First-principles data

NpLi<sub>2</sub>Rb<sub>3</sub>Cl<sub>9</sub> in P-3m1, #164 / r2SCAN+rVV10 shifted to the HSE06 gap / E<sub>onset</sub> (direct absorption, α = 1/μm) 3.27 eV / calculated absorption edge offset above E<sub>g</sub> 0.23 eV / E<sub>onset</sub> (direct absorption, α = 10/μm) 5.50 eV / absorption coefficient at 589 nm from direct transitions 0.00 per μm / η<sub>max</sub> of an ideal 0.5 μm thick solar cell (direct transitions only) 1.2 %
CH<sub>4</sub>AgClN<sub>2</sub>S in Pbca, #61 / r2SCAN+rVV10 shifted to the HSE06 gap / E<sub>onset</sub> (direct absorption, α = 1/μm) 4.04 eV / calculated absorption edge offset above E<sub>g</sub> 0.08 eV / E<sub>onset</sub> (direct absorption, α = 10/μm) 4.35 eV / absorption coefficient at 589 nm from direct transitions 0.00 per μm / η<sub>max</sub> of an ideal 0.5 μm thick solar cell (direct transitions only) 0.0 %
SrSbAsO<sub>6</sub> in P312, #149 / r2SCAN shifted to the HSE06 gap / E<sub>onset</sub> (direct absorption, α = 1/μm) 5.50 eV / calculated absorption edge offset above E<sub>g</sub> 0.45 eV / E<sub>onset</sub> (direct absorption, α = 10/μm) 5.97 eV / absorption coefficient at 589 nm from direct transitions 0.00 per μm / η<sub>max</sub> of an ideal 0.5 μm thick solar cell (direct transitions only) 0.0 %
VAlO<sub>3</sub> in Pnma, #62 / r2SCAN+U shifted to the HSE06 gap / E<sub>onset</sub> (direct absorption, α = 1/μm) 3.43 eV / calculated absorption edge offset above E<sub>g</sub> 0.22 eV / E<sub>onset</sub> (direct absorption, α = 10/μm) 3.70 eV / absorption coefficient at 589 nm from direct transitions 0.00 per μm / η<sub>max</sub> of an ideal 0.5 μm thick solar cell (direct transitions only) 1.5 %